| Formula | Case | Theory | Remark | Transition level above valence band of 4H-SiC (+1/0) [eV] |
|---|---|---|---|---|
| C dangling bond (backed by three C, a C on a Si site of the top layer) with Sb in place of the C near the interface of SiO2 on the polar faces of 4H-SiC (model 4) | 1.1 Å into the 4H-SiC from its (0001) silicon-face interface with SiO2 (interface 1) | TASK | one site in one model; one charge is only metastable; the same calculation in HSE06 missed its lab check | -0.48 |